Calculations on CaSO2 (Aea2) with hybrid DFT (HSE06) (remark: doubtful: the cell and its end members may not have kept one structure) yield a ΔH$_{mix}$ relative to CaO$_{3}$ (Aea2) and CaS$_{3}$ (Aea2) of -572.2 meV per atom.